Calculated properties

Sc5Ti3N8 in R-3m, temperature: 1600 by PET-MAD, by classical dynamics at 300 K -> coefficient of linear thermal expansion (CLTE) at 300 K from MD simulations using a universal machine-learning potential 9.0 10⁻⁶/K
LaTaSi3 in P63/mmc, temperature: 1600 by PET-MAD, by classical dynamics at 300 K -> coefficient of linear thermal expansion (CLTE) at 300 K from MD simulations using a universal machine-learning potential 9.4 10⁻⁶/K
PdCrO2 in R-3m, temperature: 1600 by PET-OMat, by classical dynamics at 300 K -> coefficient of linear thermal expansion (CLTE) at 300 K from MD simulations using a universal machine-learning potential 9.7 10⁻⁶/K
Y2Ni2Al in Immm, temperature: 800 by PET-MAD, by classical dynamics at 300 K -> coefficient of linear thermal expansion (CLTE) at 300 K from MD simulations using a universal machine-learning potential 13.66 10⁻⁶/K